First-principles data

Crystal & Space group & Case & Method & Remark & Net p spin on the atom (in its PAW sphere) [electrons] \\
\hline
α-quartz silica & - & pair made of germanium substituting for silicon and copper at an interstitial site, charge +2, spin 1/2, about C1 symmetry, nucleus: O with 1 Si at 1.68 Å, 1 Ge at 1.81 Å and 1 Cu at 1.88 Å, 1.88 Å from the atom with the most spin & hybrid DFT (HSE06) & - & 0.047 \\
wurtzite aluminum nitride & P6$_{3}$mc, #186 & pair made of titanium substituting for aluminum and zinc substituting for aluminum, charge -1, spin 1/2, about Cs symmetry, nucleus: N with 3 Al at 1.87 Å and 1 Ti at 2.10 Å, 2.1 Å from the atom with the most spin & hybrid DFT (HSE06) & - & 0.002 \\
beta-gallium oxide & C2/m, #12 & pair made of chlorine substituting for oxygen and nitrogen substituting for oxygen, charge +1, spin 1/2, on the O site with 3 Ga at a mean 1.91 Å and the O site with 3 Ga at a mean 1.87 Å, about C1 symmetry, nucleus: O with 3 Ga at 1.80 to 1.95 Å, 2.97 Å from the atom with the most spin & hybrid DFT (HSE06) & - & 0.016 \\
zinc-blende boron nitride & - & pair made of silicon substituting for boron and a missing nitrogen atom, charge -1, spin 1/2, about C1 symmetry, nucleus: N with 3 B at 1.54 to 1.56 Å and 1 Si at 1.89 Å, 4.03 Å from the atom with the most spin & hybrid DFT (HSE06) & - & 0.027 \\
HfO2 & Pca21 & Sr on Hf's site next to Sr on Hf's site, charge -1, spin 1/2, about C1 symmetry, nucleus: O with 1 O at 2.06 Å, 2 Hf at 2.09 to 2.10 Å and 1 Sr at 2.33 Å, with the most spin & hybrid DFT (HSE06) & the electron may be partly the host's own & 0.519 \\
alpha-alumina & - & tantalum at an interstitial site, charge -1, spin 1, about C1 symmetry, nucleus: O with 4 Al at 1.82 to 2.14 Å, 3.23 Å from the atom with the most spin & hybrid DFT (HSE06) & this charge is never the stable one; the ground state is unsure & 0.019 \\
wurtzite GaN & P63mc & Li on Ga's site next to O on N's site, charge 0, spin 1/2, about Cs symmetry, nucleus: N with 4 Ga at 1.95 Å, 3.0 Å from the atom with the most spin & hybrid DFT (HSE06) & - & 0.034 \\
hafnium silicate (HfSiO$_{4}$) & I4$_{1}$/amd, #141 & pair made of aluminum substituting for silicon and nitrogen substituting for oxygen, charge +1, spin 1/2, about C1 symmetry, nucleus: O with 1 Si at 1.60 Å and 2 Hf at 2.13 to 2.33 Å, 2.49 Å from the atom with the most spin & hybrid DFT (HSE06) & this charge is never the stable one & 0.042 \\
hexagonal lanthanum oxide & - & manganese substituting for lanthanum, charge +2, spin 1, about C3v symmetry, nucleus: O with 1 Mn at 1.73 Å and 3 La at 2.46 Å, 1.73 Å from the atom with the most spin & hybrid DFT (HSE06) & - & 0.033 \\
tetragonal SrTiO3 & I4/mcm & Ni on Ti's site, charge -1, spin 1/2, about C1 symmetry, nucleus: O with 1 Ti at 1.84 Å, 1 Ni at 2.05 Å and 4 Sr at 2.66 to 2.76 Å, 2.05 Å from the atom with the most spin, mean of 2 alike & hybrid DFT (HSE06) & some of the distortion may be the host's own & 0.057 \\
HfZrO4 & Pc & Co on Hf's site, polar orthorhombic phase, Hf and Zr in alternate (001) planes, charge 0, spin 5/2, about C1 symmetry, nucleus: O with 1 Co at 2.00 Å, 1 Hf at 2.35 Å and 1 Zr at 2.37 Å, 2.0 Å from the atom with the most spin & hybrid DFT (HSE06) & a lower, rearranged state exists & 0.756 \\
monoclinic ZrO2 & P21/c & F on O's site next to Ga on Zr's site, charge -1, spin 1/2, on the O site with 3 Zr at a mean 2.09 Å, about C1 symmetry, nucleus: O with 1 Ga at 1.92 Å and 2 Zr at 2.01 to 2.11 Å, 1.92 Å from the atom with the most spin & hybrid DFT (HSE06) & this charge is never the stable one & 0.032 \\
anatase titanium dioxide & I4$_{1}$/amd, #141 & manganese substituting for titanium, charge +1, spin 2, about Cs symmetry, nucleus: O with 1 Mn at 1.94 Å and 2 Ti at 2.10 to 2.32 Å, 1.94 Å from the atom with the most spin & hybrid DFT (HSE06) & a lower, rearranged state exists; a state with opposed spins is lower; the ground state is unsure & 0.692 \\
wurtzite ZnO & P63mc & N on O's site next to interstitial Li, charge +1, spin 1/2, about Cs symmetry, nucleus: O with 1 Li at 1.92 Å and 4 Zn at 2.02 to 2.08 Å, 3.03 Å from the atom with the most spin, mean of 2 alike & hybrid DFT (HSE06) & - & 0.018 \\
tetragonal germanium dioxide & - & nickel substituting for germanium, charge -2, spin 1, about D2h symmetry, nucleus: O with 3 Ge at 1.86 to 1.90 Å, 4.38 Å from the atom with the most spin, mean of 2 alike & hybrid DFT (HSE06) & - & 0.002 \\
β-Si3N4 & P63/m & Mg on Si's site next to Si on N's site, charge -2, spin 1/2, on the N site with 3 Si at a mean 1.74 Å, about Cs symmetry, nucleus: N with 3 Si at 1.69 to 1.78 Å, 2.83 Å from the atom with the most spin, mean of 2 alike & hybrid DFT (HSE06) & - & 0.034 \\
cubic yttrium oxide & - & pair made of aluminum substituting for yttrium and silicon substituting for yttrium, charge 0, spin 1/2, on the Y site with 6 O at a mean 2.28 Å and the Y site with 6 O at a mean 2.28 Å, about C1 symmetry, nucleus: O with 4 Y at 2.23 to 2.29 Å, 4.26 Å from the atom with the most spin & hybrid DFT (HSE06) & this charge is never the stable one & 0.013 \\